With r2SCAN+rVV10, we obtain for CuPd(110)/YB6(111) an interlayer distance at the interface of 1.66 angstrom.

With r2SCAN+rVV10, we obtain for CuZn(110)/ZnWO4(010) an interlayer distance at the interface of 2.21 angstrom.

Calculations on Ir(111)/MoO3(100) with r2SCAN+rVV10 yield an interlayer distance at the interface of 2.03 angstrom.

Calculations on Rh(111)/ScPO4(100) with r2SCAN+rVV10 yield an interlayer distance at the interface of 2.05 angstrom.